First-principles data

We ran HSE06 on beta-MoB (Cmcm) ((001) biaxial strain, ε∥ = +1.6%, ε⊥ = 0) and found that its density of states within about 0.2 eV of the Fermi level is 0.364 states/eV per atom, its mean Fermi velocity is 7.135 10⁵ m/s, its energy relative to the unstrained cell is 12.75 meV/atom and its mean in-plane stress, positive in tension is 12.04 GPa.